DFT results

With DFT-r2SCAN, we obtain for RbCeON (R3m) an O 2p orbital occupancy per atom of 4.9, a VBM-referenced center of mass of the occupied O 2p partial DOS of -2.39 eV, a N 2p orbital occupancy per atom of 4.0 and a VBM-referenced center of mass of the occupied N 2p partial DOS of -0.65 eV.
Calculations on Rb3TlV2O8 (P-3m1) with DFT-r2SCAN yield a V 3d orbital occupancy per atom of 3.0, a VBM-referenced center of mass of the occupied V 3d partial DOS of -2.62 eV, an O 2p orbital occupancy per atom of 4.9 and a VBM-referenced center of mass of the occupied O 2p partial DOS of -1.60 eV.
With DFT-r2SCAN, we obtain for Gd3Ni2Hg2 (Cmmm) a Hg 5d orbital occupancy per atom of 9.8 and an occupied Hg 5d band center relative to the Fermi level of -7.62 eV.
With DFT-r2SCAN, we obtain for Ca$_2$Pd$_5$Cu$_2$Ge (P4/mbm) a Ge 4p orbital occupancy per atom of 2.9 and an occupied Ge 4p band center relative to the Fermi level of -3.13 eV.